Computed values

monoclinic AlCrO7V [P2_1] (element: Li) was studied in r²SCAN, where its average voltage V_ave on Li uptake equals 3.35 V and its Li insertion capacity equals 108 mAh/g. triclinic Cr8O21 [P-1] (element: Li) was studied in r2SCAN+U, where its average voltage V_ave on Li uptake equals 3.72 V and its Li insertion capacity equals 70 mAh/g. Within r2SCAN+U, rutile chromium(IV) oxide [P4_2/mnm] (element: Li) is found to have an average voltage V_ave on Li uptake of 3.00 V and a Li insertion capacity of 295 mAh/g. trigonal NiO6SrTe [P312] (element: Li) was studied in r2SCAN+U, where its average voltage V_ave on Li uptake equals 3.56 V and its Li insertion capacity equals 71 mAh/g.